In-Zn-O in the amorphous phase (In:Zn at. ratio 5:1), In atom (bonded to 6 O; 3.99 Å from the defect) at interstitial H (charge -1; as H on metal; nearest metals In at 1.8 Å, In at 1.9 Å, In at 3.0 Å, In at 3.5 Å and Zn at 3.6 Å); r²SCAN (remark: such values missed their lab check, which had only other elements; a learned potential made the glass; usually not the lowest form at this charge); ¹¹⁵In quadrupolar coupling constant C_Q 174 MHz; quadrupolar asymmetry parameter ηQ 0.34
amorphous In-Zn oxide (In:Zn = 2:1), In atom (bonded to 5 O; 2.53 Å from the defect) at an O vacancy (charge +2; the missing O was bonded to 3 In; nearest metals In at 2.1 Å, In at 2.5 Å, In at 2.8 Å, Zn at 3.0 Å and Zn at 3.3 Å); LAK on r²SCAN geometries (remark: such values missed their lab check, which had only other elements; a learned potential made the glass; includes a lasting rearrangement of the glass); ¹¹⁵In quadrupolar coupling constant C_Q 159 MHz
amorphous In-Zn oxide (In:Zn = 1:1), In atom (bonded to 4 O; to 5 O without the defect; 2.54 Å from the defect) at an O vacancy (charge +2; the missing O was bonded to 1 In and 2 Zn; nearest metals Zn at 2.1 Å, Zn at 2.1 Å, In at 2.5 Å, In at 3.4 Å and Zn at 3.5 Å); HSE06 on r²SCAN geometries (remark: such values missed their lab check, which had only other elements; a learned potential made the glass); ¹¹⁵In quadrupolar coupling constant C_Q 268 MHz
amorphous oxide with a metal composition of In:Ga:Zn = 3:1:1, In atom (bonded to 6 O at 2.11 to 2.41 Å), pristine structure from quench run 6; r²SCAN with semicore states (remark: such values missed their lab check, which had only other elements; a learned potential made the glass); ¹¹⁵In quadrupolar coupling constant C_Q -91 MHz
In-Ga-O in the amorphous phase (In:Ga at. ratio 2:1), In atom (bonded to 6 O; 3.72 Å from the defect) at an O vacancy (charge +2; the missing O was bonded to 3 In and 1 Ga; nearest metals In at 2.4 Å, Ga at 2.5 Å, In at 2.5 Å, In at 2.6 Å and Ga at 3.3 Å); HSE06 on r²SCAN geometries (remark: such values missed their lab check, which had only other elements; a learned potential made the glass; includes a lasting rearrangement of the glass); ¹¹⁵In quadrupolar coupling constant C_Q 281 MHz
amorphous InGaZnO4 (cooled at 3 K/ps), In atom (bonded to 5 O; 3.98 Å from the defect) at an O vacancy with one H 2.1 Å away (charge -1; as H on metal; the missing O was bonded to 2 In, 1 Ga and 1 Zn; the metals nearest to the vacant site are In at 1.3 Å, In at 2.1 Å, Ga at 2.3 Å, Zn at 2.7 Å and Ga at 3.4 Å); LAK on r²SCAN geometries (remark: such values missed their lab check, which had only other elements; a learned potential made the glass; metals trap two of the electrons, and in HSE06 such forms are almost never as stable as charge +1); ¹¹⁵In quadrupolar coupling constant C_Q 358 MHz
amorphous oxide with a metal composition of In:Ga:Zn = 10:1:1, In atom (bonded to 6 O at 2.07 to 2.46 Å) (the lower in coupling of 2 such), pristine structure from quench run 7; LAK on r²SCAN geometries (remark: such values missed their lab check, which had only other elements; a learned potential made the glass); ¹¹⁵In quadrupolar coupling constant C_Q -288 MHz
amorphous In-Ga-Zn oxide (In:Ga:Zn = 3:2:1), In atom (bonded to 5 O at 2.01 to 2.35 Å), defect-free, quenched sample 4; r²SCAN with semicore states (remark: such values missed their lab check, which had only other elements; a learned potential made the glass); ¹¹⁵In quadrupolar coupling constant C_Q 77 MHz
In-Ga-O in the amorphous phase (In:Ga at. ratio 3:1), In atom (with a share of the trapped electrons; neighbours O at 2.12, 2.18, 2.18, 2.30 and 2.45 Å; nearest metal Ga at 3.12 Å; 2.07 Å from the defect) at an O vacancy (charge 0; the missing O was bonded to 2 In and 1 Ga; nearest metals In at 1.9 Å, In at 2.1 Å, Ga at 2.1 Å, In at 3.4 Å and In at 3.5 Å); r²SCAN (remark: such values missed their lab check, which had only other elements; a learned potential made the glass; it may ionize in a larger cell); ¹¹⁵In quadrupolar coupling constant C_Q -193 MHz; quadrupolar asymmetry parameter ηQ 0.40
amorphous In-Ga-Zn oxide (In:Ga:Zn = 2:3:1), In atom (bonded to 5 O at 2.10 to 2.22 Å), defect-free, quenched sample 7; r²SCAN with semicore states (remark: such values missed their lab check, which had only other elements; a learned potential made the glass); ¹¹⁵In quadrupolar coupling constant C_Q 206 MHz
amorphous In-Ga-Zn oxide (In:Ga:Zn = 1:4:1), In atom (bonded to 5 O; 3.82 Å from the defect) at an O vacancy (charge +2; the missing O was bonded to 3 Ga; nearest metals Ga at 1.7 Å, Ga at 2.3 Å, Ga at 2.3 Å, Ga at 3.4 Å and Ga at 3.6 Å); r²SCAN (remark: such values missed their lab check, which had only other elements; a learned potential made the glass); ¹¹⁵In quadrupolar coupling constant C_Q -349 MHz; quadrupolar asymmetry parameter ηQ 0.75
amorphous oxide with a metal composition of In:Ga:Zn = 2:1:2, In atom (bonded to 5 O at 2.06 to 2.39 Å), pristine structure from quench run 5; LAK on r²SCAN geometries (remark: such values missed their lab check, which had only other elements; a learned potential made the glass; the sign means little, as η is near 1); ¹¹⁵In quadrupolar coupling constant C_Q -308 MHz
amorphous-phase In2O3, In atom (bonded to 6 O at 2.14 to 2.32 Å), pristine structure from quench run 5; LAK on r²SCAN geometries (remark: such values missed their lab check, which had only other elements; a learned potential made the glass); ¹¹⁵In quadrupolar coupling constant C_Q 72 MHz
In-Zn-O in the amorphous phase (In:Zn at. ratio 1:2), In atom (bonded to 6 O; 3.76 Å from the defect) at an O vacancy holding two H (charge +2; as one H on metal and a hydroxyl; the missing O was bonded to 1 In and 3 Zn; nearest metals Zn at 1.9 Å, Zn at 2.0 Å, In at 2.2 Å, Zn at 2.2 Å and Zn at 2.8 Å); LAK on r²SCAN geometries (remark: such values missed their lab check, which had only other elements; a learned potential made the glass; the sign means little, as η is near 1); ¹¹⁵In quadrupolar coupling constant C_Q -147 MHz
amorphous oxide with a metal composition of In:Ga:Zn = 4:1:1, In atom (bonded to 6 O at 2.13 to 2.30 Å), pristine structure from quench run 7; LAK on r²SCAN geometries (remark: such values missed their lab check, which had only other elements; a learned potential made the glass); ¹¹⁵In quadrupolar coupling constant C_Q 140 MHz
amorphous oxide with a metal composition of In:Ga:Zn = 5:1:6, In atom (bonded to 6 O at 2.08 to 2.38 Å), pristine structure from quench run 5; r²SCAN with semicore states (remark: such values missed their lab check, which had only other elements; a learned potential made the glass); ¹¹⁵In quadrupolar coupling constant C_Q 178 MHz